Calculated properties

* monoclinic Pt3Pd6TlCd2 [C2/m, no. 12]: HSE12s computed band gap 0.00 eV
* orthorhombic Ca2ThTe2S2 [Cmmm, no. 65]: M05 computed band gap 2.21 eV